First-principles data

According to PBEsol, ScRhNi2 (P4/mmm) has an electronic density of states near the Fermi level (within about 0.4 eV) of 1.093 states/eV per atom, a DOS spin polarization near EF of -14.99 % and a maximum local spin moment of 0.305 μB.
At the r²SCAN level, Hf5ZrO6 (P-6) shows an electronic density of states near the Fermi level (within about 0.4 eV) of 0.042 states/eV per atom.
At the HSE06 level, HfSc3Ta4Ga4 (I4mm) shows an electronic density of states near the Fermi level (within about 0.4 eV) of 0.462 states/eV per atom.
At the PBEsol+D3(BJ) level, ordered AgBr0.5Cl1.5 (Pm) shows an electronic density of states near the Fermi level (within about 0.4 eV) of 0.652 states/eV per atom.
According to SCAN+rVV10, Pd2AlSn3 (Pn-3m) (remark: doubtful) has an electronic density of states near the Fermi level (within about 0.4 eV) of 0.361 states/eV per atom.
At the r²SCAN level, Co2Al2SiGe (Imma) shows an electronic density of states near the Fermi level (within about 0.4 eV) of 0.338 states/eV per atom, a DOS spin polarization near EF of 25.19 %, a maximum zone-centre vibrational frequency of the computational cell of 423.5 cm⁻¹ and a maximum local spin moment of 0.621 μB.
At the r2SCAN+rVV10 level, SrCaP (P2/m) shows an electronic density of states near the Fermi level (within about 0.4 eV) of 0.454 states/eV per atom and a ΔE_mix vs. R-3m Sr2P and R-3m Ca2P of 2.443 meV per atom.
According to r²SCAN, Sc8Zr2MgZn (I4/mmm) has an electronic density of states near the Fermi level (within about 0.4 eV) of 1.273 states/eV per atom.